Calculated properties

formula	space group	method	remark	incompressibility [GPa]
TeAsBr	P63mc, hexagonal	MACE-MPA-0+D3(BJ) (machine-learned potential)	-	19
Zr-Zn-Sn compound ZrZnSn	P63/mmc, hexagonal	MACE-MPA-0 (machine-learned potential)	doubtful: it relaxed to a cell whose proportions differ from the given one's by over 8%	92
Sn2Ge2STeSe2	Pm, monoclinic	DFT (LDA)	-	36
Fe-Co-Ni compound Fe3CoNi2	Pmmm, orthorhombic	DFT-PBEsol	-	199